Computed values

According to r2SCAN+rVV10, the etch step (*Si)SiF3 + Cl(g) → *Si• + SiClF3(g) (Cl• breaking the last Si-Si back bond; once the site has reacted with 2 F2) on Si(110) with one F on each top Si atom (lateral cell area of 1.25 nm²) has a r(Si-Cl) at the TS, bond formed of 2.74 Å, a Si-Si distance at the transition state, a bond that the reaction breaks of 2.41 Å and a lower bound on the barrier's imaginary frequency along the reaction coordinate at the transition state of 225 cm-1.